DFT results

Calculations on Mo1 Ni2 Si3 (space group Pmc21) with r²SCAN yield a resistivity times mean free path along worst axis of 96.5 ×10⁻¹⁶ Ω m².